First-principles data

Ni4HfMg [F-43m] was studied in PBEsol, where its DOS near E_F (about ±0.2 eV) equals 0.693 states/eV per atom.
Within r2SCAN, Pt5Pd3Nb [Imm2] (remark: doubtful: the average over energy may be far from the value at the Fermi level itself, and can even change the other way) is found to have a DOS near E_F (about ±0.2 eV) of 0.808 states/eV per atom.
Within r2SCAN, TaP [Fm-3m] is found to have a DOS near E_F (about ±0.2 eV) of 0.657 states/eV per atom, an avg. Fermi velocity v_F of 7.765 10⁵ m/s, a shear modulus (VRH average) of 89.12 GPa, a VRH Young's modulus of 231.9 GPa, a relative energy E_rel (reference: I41md structure) of 544.5 meV per atom and a ν_H of 0.301.
Ta4TiAl3 [Fmmm] was studied in LAK, where its DOS near E_F (about ±0.2 eV) equals 0.795 states/eV per atom.
Within PBEsol, PbSc2 [P4/nmm] is found to have a DOS near E_F (about ±0.2 eV) of 0.758 states/eV per atom.
RuSr2S4 [I4/mmm] (at a pressure of 1 GPa) was studied in vdW-DF-cx, where its DOS near E_F (about ±0.2 eV) equals 0.680 states/eV per atom.
Within r2SCAN, Fe4Au2Pt [Cmmm] is found to have a DOS near E_F (about ±0.2 eV) of 0.677 states/eV per atom, a spin polarization around the Fermi energy of -62.92 % and a highest spin magnetic moment among all atomic sites of 2.924 Bohr magnetons.
Within PBEsol, Sn4C3O [R-3m] is found to have a DOS near E_F (about ±0.2 eV) of 0.228 states/eV per atom.
Within vdW-DF-C09, LaZrAgN [Cmcm] (+1% biaxial strain in the (100) plane) is found to have a DOS near E_F (about ±0.2 eV) of 0.630 states/eV per atom.
NiTa2Ge2 [C2/m] was studied in PBEsol, where its DOS near E_F (about ±0.2 eV) equals 0.257 states/eV per atom.
Within r²SCAN-L, AlIn3N2P2 [Cm] (lattice fixed to that of In3AlN2As2) is found to have a DOS near E_F (about ±0.2 eV) of 0.096 states/eV per atom.
Within HSE06, Zr2Si [I4/mcm] (-1.2% uniaxial strain along [110]) is found to have a DOS near E_F (about ±0.2 eV) of 0.281 states/eV per atom.
ZnPtCoTi [F-43m] (lattice fixed to that of TiCoNiZn) was studied in LDA, where its DOS near E_F (about ±0.2 eV) equals 0.801 states/eV per atom, its avg. Fermi velocity v_F equals 2.814 10⁵ m/s and its highest spin magnetic moment among all atomic sites equals 0.000 Bohr magnetons.
Within LDA, AuZrF6 [Fm-3m] is found to have a DOS near E_F (about ±0.2 eV) of 0.735 states/eV per atom.
Within HISS, Al4CuScGe2 [R-3m] (+3.6% shear deformation between [0001] and [11-20]) is found to have a DOS near E_F (about ±0.2 eV) of 0.140 states/eV per atom, an energy relative to the unstrained structure of 4.681 meV per atom and a stress in shear of 2.335 GPa.
CdZnAg2Pd4 [P4/mmm] was studied in optB86b-vdW, where its DOS near E_F (about ±0.2 eV) equals 0.261 states/eV per atom.